compound	space group	case	functional	remark	result	observed
monoclinic gallium sesquiselenide	-	-	DFT-PBEsol	-	calculated smallest direct gap 1.070 eV	band gap = 1.98 eV (β, 300 K, electrical)
CeRuCo	Imma	-	DFT-PBEsol	-	density of states within about 0.2 eV of the Fermi level 1.493 states/eV per atom; spin polarisation near the Fermi level -30.63 %; largest spin moment on one atom 0.784 μB	-
Cu2ZnSiS2Se2	Fmm2	at 4 GPa	DFT-r2SCAN	-	mean electron mass 0.20 electron masses	-
Mg12Zn2In3Ga	P-6	under biaxial strain of +3% in the (10-10) plane	DFT-HSE06	-	volume 22.2 Å³ per atom	-
Ca2Ni4AgBi3	P-4m2	with the lattice vectors of Ca2Ni4AgSb3	r2SCAN+rVV10	doubtful	density of states within about 0.2 eV of the Fermi level 0.487 states/eV per atom	-
La2Pd2Au3	C2/m	under biaxial strain of -1.5% in the (010) plane	DFT-r2SCAN	-	longest distance from Au to its first shell of neighbours 3.312 Å; strain normal to the (010) plane 1.993 %	-
beta-trilithium nitride	-	-	DFT-PBEsol	-	mean electron mass 0.33 electron masses	-
WMoRuCo5	C2	uniaxial [010] strain of -0.8%	PET-OMat-S (machine-learned potential)	-	energy relative to the unstrained cell 0.960 meV/atom; uniaxial stress, positive in tension -3.081 GPa	-